{"formula": "In4NPSb2", "sg": "No. 160", "xc": "BLYP", "density of electronic states g(E) within roughly 0.2 eV on either side of the Fermi level [states/eV per atom]": 0.168}
{"formula": "Al2Bi2Se5", "sg": "P-3m1", "xc": "r²SCAN+rVV10", "density of electronic states g(E) within roughly 0.2 eV on either side of the Fermi level [states/eV per atom]": 0.284}
{"formula": "HfTi4MoSi4", "sg": "P4/m", "case": "+2.4% uniaxial strain along [110]", "xc": "LAK", "density of electronic states g(E) within roughly 0.2 eV on either side of the Fermi level [states/eV per atom]": 0.405}
{"formula": "La2Sb", "sg": "No. 139", "case": "biaxially strained by +3.6% in the (001) plane", "xc": "DFT (r2SCAN)", "density of electronic states g(E) within roughly 0.2 eV on either side of the Fermi level [states/eV per atom]": 1.345, "elastic strain energy [meV atom⁻¹]": 24.45, "direction-averaged in-plane stress σ_ip (positive for tension) [GPa]": 2.927}
{"formula": "V3WCN2", "sg": "No. 44", "case": "biaxially strained by +1.2% in the (010) plane", "xc": "DFT-PBEsol", "density of electronic states g(E) within roughly 0.2 eV on either side of the Fermi level [states/eV per atom]": 0.609, "elastic strain energy [meV atom⁻¹]": 6.456, "direction-averaged in-plane stress σ_ip (positive for tension) [GPa]": 8.677}
{"formula": "TaNb3Ru2Si4", "sg": "No. 8", "xc": "GAM", "density of electronic states g(E) within roughly 0.2 eV on either side of the Fermi level [states/eV per atom]": 0.640}
{"formula": "Hf4Ni3Zn", "sg": "No. 123", "xc": "DFT (r2SCAN)", "density of electronic states g(E) within roughly 0.2 eV on either side of the Fermi level [states/eV per atom]": 0.676, "VRH shear modulus G [GPa]": 47.57, "Young's modulus (Voigt–Reuss–Hill average) [GPa]": 129.1, "stiffness matrix element C11 [GPa]": 216.0, "stiffness matrix element C12 [GPa]": 118.2, "stiffness matrix element C13 [GPa]": 121.5}
{"formula": "Hg3Cu7", "sg": "No. 12", "case": "ε_[001] = +3%, uniaxial", "xc": "DFT (r2SCAN)", "density of electronic states g(E) within roughly 0.2 eV on either side of the Fermi level [states/eV per atom]": 0.264, "σ (uniaxial, tension positive) [GPa]": 1.512}
{"formula": "TiMo2Si3Ge3", "sg": "No. 5", "case": "ε_[010] = -1.2%, uniaxial", "xc": "mBEEF", "density of electronic states g(E) within roughly 0.2 eV on either side of the Fermi level [states/eV per atom]": 0.369}
{"formula": "MoCr3Al2C2", "sg": "P3m1", "xc": "hybrid DFT (HSE06)", "density of electronic states g(E) within roughly 0.2 eV on either side of the Fermi level [states/eV per atom]": 0.324, "VRH shear modulus G [GPa]": 156.4, "Young's modulus (Voigt–Reuss–Hill average) [GPa]": 378.9, "stiffness matrix element C11 [GPa]": 423.2, "stiffness matrix element C12 [GPa]": 104.3, "stiffness matrix element C13 [GPa]": 132.6}
{"formula": "InAlTe3", "sg": "No. 221", "xc": "LAK", "remark": "doubtful", "density of electronic states g(E) within roughly 0.2 eV on either side of the Fermi level [states/eV per atom]": 0.610}
{"formula": "PuPt2", "sg": "No. 227", "xc": "DFT (r2SCAN)", "density of electronic states g(E) within roughly 0.2 eV on either side of the Fermi level [states/eV per atom]": 1.651, "electron spin polarization in an energy window around E_F [%]": 68.42, "largest local spin magnetic moment μ_spin [μ_B]": 5.145}
{"formula": "Co4Rh", "sg": "No. 87", "xc": "DFT (LDA)", "density of electronic states g(E) within roughly 0.2 eV on either side of the Fermi level [states/eV per atom]": 1.736, "electron spin polarization in an energy window around E_F [%]": -5.02, "largest local spin magnetic moment μ_spin [μ_B]": 1.443}
{"formula": "BaMg2LaMn", "sg": "No. 123", "xc": "PBEsol+SOC", "density of electronic states g(E) within roughly 0.2 eV on either side of the Fermi level [states/eV per atom]": 1.042, "largest local spin magnetic moment μ_spin [μ_B]": 1.738, "largest single-atom μ_orb (magnitude) [μ_B]": 0.058}
{"formula": "MnIr3Pd", "sg": "No. 44", "case": "with the lattice vectors of MnCo3Pd", "xc": "DFT-PBEsol", "density of electronic states g(E) within roughly 0.2 eV on either side of the Fermi level [states/eV per atom]": 0.883}
{"formula": "β-Sn", "xc": "optB86b-vdW", "density of electronic states g(E) within roughly 0.2 eV on either side of the Fermi level [states/eV per atom]": 0.485, "average Fermi velocity [10⁵ m/s]": 12.54}
{"formula": "Fe2Al3", "sg": "No. 164", "xc": "DFT (LDA)", "remark": "not the ground state", "density of electronic states g(E) within roughly 0.2 eV on either side of the Fermi level [states/eV per atom]": 1.213, "electron spin polarization in an energy window around E_F [%]": -41.18, "largest local spin magnetic moment μ_spin [μ_B]": 1.074}
{"formula": "HfPd4Al3", "sg": "No. 166", "case": "biaxially strained by -3% in the (0001) plane", "xc": "DFT (r2SCAN)", "density of electronic states g(E) within roughly 0.2 eV on either side of the Fermi level [states/eV per atom]": 0.504, "elastic strain energy [meV atom⁻¹]": 17.37, "direction-averaged in-plane stress σ_ip (positive for tension) [GPa]": -4.748}
{"formula": "Co2NiGe", "sg": "P4/mmm", "xc": "PBEsol+SOC", "density of electronic states g(E) within roughly 0.2 eV on either side of the Fermi level [states/eV per atom]": 1.357, "largest local spin magnetic moment μ_spin [μ_B]": 1.030, "largest single-atom μ_orb (magnitude) [μ_B]": 0.066}
{"formula": "ScCo2Ga4", "sg": "R-3m", "case": "on the lattice of ScIr2Ga4", "xc": "DFT (r2SCAN)", "density of electronic states g(E) within roughly 0.2 eV on either side of the Fermi level [states/eV per atom]": 0.608, "VRH shear modulus G [GPa]": 35.14, "Young's modulus (Voigt–Reuss–Hill average) [GPa]": 91.86, "stiffness matrix element C11 [GPa]": 137.3, "stiffness matrix element C12 [GPa]": 62.18, "stiffness matrix element C13 [GPa]": 44.36}
{"formula": "ZrSeTe", "sg": "No. 12", "case": "ε_[010] = +0.8%, uniaxial", "xc": "vdW-DF-cx", "density of electronic states g(E) within roughly 0.2 eV on either side of the Fermi level [states/eV per atom]": 0.122}
{"formula": "AgZn5", "sg": "No. 65", "case": "ε_[010] = -1.5%, uniaxial", "xc": "vdW-DF-cx", "density of electronic states g(E) within roughly 0.2 eV on either side of the Fermi level [states/eV per atom]": 0.295}
{"formula": "Fe5Cd", "sg": "Cmmm", "case": "on the lattice of Fe5Zn", "xc": "BEEF-vdW", "density of electronic states g(E) within roughly 0.2 eV on either side of the Fermi level [states/eV per atom]": 0.767, "electron spin polarization in an energy window around E_F [%]": -13.41, "largest local spin magnetic moment μ_spin [μ_B]": 2.326}
{"formula": "CrPd3", "sg": "I4/mmm", "xc": "DFT (r2SCAN)", "density of electronic states g(E) within roughly 0.2 eV on either side of the Fermi level [states/eV per atom]": 1.243, "electron spin polarization in an energy window around E_F [%]": 67.74, "largest local spin magnetic moment μ_spin [μ_B]": 3.516}